Simulation summary

hybrid DFT (HSE06) run on BaTiO3 in C2221, Sc substituting for Ba (site 2 of 2), 1 in 6 finished: calculated widest gap near the Fermi level = 3.659 eV, calculated gap between filled and empty levels = 0.000 eV; vs experiment: BaTiO3 (P4mm): band gap 3.1 eV (undoped, approximate)
DFT (r2SCAN) run on Mg1 O6 Si2 Sn1, 2D sheet (remark: doubtful) finished: ionization energy = 4.8 eV
DFT (PBEsol) run on MgHgTe2 in Pmn21, (100) surface, 11.5 Å film finished: ionization energy = 5.3 eV
r2SCAN+rVV10 run on Ge1 Pt2 in P31m, Ni(Pt) (11-fold site), 1 in 18 finished: substitution energy = 0.3 eV